Computed values

Cs2BiAsO4 (C2) / DFT (PBE) / average nearest-neighbor distance at the 4-coordinate As site: 1.997 angstrom